Computed values

* the reaction cyclo[C(C(CH3)2)CH(O)CHC(CH2)CHCH]* → cyclo[C(C(CH2)(CH3))CH(O)CHC(CH2)CHCH]* + H* on Ru(0001): optB88-vdW//rev-vdW-DF2 (remark: the same calculation in rev-vdW-DF2 missed its lab check) activation barrier from the adsorbed reactant 0.09 eV
* the reaction Al(CH3CH(CH2)CH3)* → Al* + CH3CH(CH2)CH3* on Al/Ni-terminated NiAl(110): optB88-vdW//rev-vdW-DF2 (remark: the same calculation in rev-vdW-DF2 missed its lab check; the saddle has no imaginary mode on a rigid slab) activation barrier from the adsorbed reactant 1.51 eV